Within LDA, tetragonal ZrPdIn5 (space group No. 123) is found to have a DOS within ~0.4 eV of EF of 0.497 states/eV per atom.
V4Ru3Co (space group P4/mmm) was studied in PBEsol, where its DOS within ~0.4 eV of EF equals 1.421 states/eV per atom, its spin polarisation in the vicinity of the Fermi level equals -4.24 % and its highest spin moment of any atom equals 0.949 Bohr magnetons.
Within PBEsol, orthorhombic ordered Sr0.5Ca0.5MgAg2 (space group No. 25) is found to have a DOS within ~0.4 eV of EF of 0.465 states/eV per atom.
hexagonal ordered Sc1.5In0.5N (space group No. 194) was studied in HISS (remark: doubtful), where its DOS within ~0.4 eV of EF equals 0.264 states/eV per atom.
Within rMS-RPBEl, rhombohedral AgZn2Ga (space group No. 160) is found to have a DOS within ~0.4 eV of EF of 0.281 states/eV per atom.
A neutral Ni vacancy in VNiP (space group P-62m) (27-atom cell) was studied in HSE06, where its DOS within ~0.4 eV of EF equals 0.505 states/eV per atom.
tetragonal MgNiIn5 (space group No. 123) was studied in HISS, where its DOS within ~0.4 eV of EF equals 0.332 states/eV per atom.
orthorhombic TiCo (space group No. 71) was studied in r²SCAN, where its DOS within ~0.4 eV of EF equals 0.548 states/eV per atom.
Within LDA, tetragonal Sr2Pt4NiSi3 (space group No. 115) is found to have a DOS within ~0.4 eV of EF of 0.682 states/eV per atom.
Within r²SCAN, tetragonal ordered Hf0.2Ti0.8N (space group No. 139) is found to have a DOS within ~0.4 eV of EF of 0.411 states/eV per atom.
Within HSE06, a neutral Ge monovacancy (V_Ge) in trigonal HgGeTe (space group No. 156) (27-atom supercell) is found to have a DOS within ~0.4 eV of EF of 0.231 states/eV per atom.
Hf substituting for W (Hf_W) in trigonal Ta2WN3 (space group No. 143) (1-in-6 replacement) was studied in optB88-vdW, where its DOS within ~0.4 eV of EF equals 0.334 states/eV per atom.
Within PBEsol, tetragonal MgTi2Sn (space group No. 123) is found to have a DOS within ~0.4 eV of EF of 1.022 states/eV per atom.
Within r²SCAN, Cu substituting for Au (Cu_Au) (8-fold site) in rhombohedral Y3MnAu5 (space group No. 148) (1-in-20 replacement) is found to have a DOS within ~0.4 eV of EF of 0.558 states/eV per atom, a spin polarisation in the vicinity of the Fermi level of -4.31 %, a net μ_spin per cell of 16.57 Bohr magnetons and a highest spin moment of any atom of 4.304 Bohr magnetons.
Within OFR2, V3SbRh12 (space group Im-3m) is found to have a DOS within ~0.4 eV of EF of 0.762 states/eV per atom.
tetragonal Zr2Co2Au (space group No. 127) was studied in PBEsol, where its DOS within ~0.4 eV of EF equals 0.945 states/eV per atom.
Ti substituting for vanadium (Ti_V) in tetragonal NbV2Ga2 (space group No. 127) (1-in-12 replacement) was studied in r²SCAN, where its DOS within ~0.4 eV of EF equals 0.557 states/eV per atom.
Within optB88-vdW, Pd6AuAg (space group P4/mmm) is found to have a DOS within ~0.4 eV of EF of 1.178 states/eV per atom.
Within TM, cubic MgCo (space group No. 227) is found to have a DOS within ~0.4 eV of EF of 0.963 states/eV per atom, a spin polarisation in the vicinity of the Fermi level of -51.55 % and a highest spin moment of any atom of 1.732 Bohr magnetons.
cubic VIr7 (space group No. 225) was studied in optB86b-vdW, where its DOS within ~0.4 eV of EF equals 0.814 states/eV per atom.
A neutral Ti-on-W antisite in Ti2W (space group P-3m1) (27-atom cell) was studied in PBEsol, where its DOS within ~0.4 eV of EF equals 1.411 states/eV per atom.
Hf substituting for Np in NpSi3 (space group P4/mmm) (1 in 8) was studied in HISS, where its DOS within ~0.4 eV of EF equals 0.352 states/eV per atom, its spin polarisation in the vicinity of the Fermi level equals 5.01 % and its highest spin moment of any atom equals 3.252 Bohr magnetons.
Within r2SCAN+rVV10, a neutral Ni monovacancy (V_Ni) (site 2 of 3) in tetragonal La2Ni3P4 (space group No. 115) (36-atom supercell) is found to have a DOS within ~0.4 eV of EF of 0.400 states/eV per atom.
Within r2SCAN+D3(BJ)-ATM, N substituting for C (N_C) in tetragonal Si2C (disilicon carbide) (space group No. 141) (1-in-10 replacement) is found to have a DOS within ~0.4 eV of EF of 0.152 states/eV per atom.